Calculated properties

We ran the RPA on the rivals' mixture (on r²SCAN's orbitals) on rhombohedral PtAlO2 (R-3m, no. 166) and found that its RPA energy relative to competing phases is 24 meV atom⁻¹.
When Y2Ge5 (Pmmn) is calculated with the RPA on the rivals' mixture (on r²SCAN's orbitals), the RPA energy relative to competing phases is 37 meV atom⁻¹.
When cubic Mg3CdS4 (P-43m, no. 215) is calculated with the RPA on the rivals' mixture (on r²SCAN's orbitals), the RPA energy relative to competing phases is 38 meV atom⁻¹.
We ran the RPA on the rivals' mixture (on r²SCAN's orbitals) on BiScS3 (Pnma) and found that its RPA energy relative to competing phases is 9 meV atom⁻¹.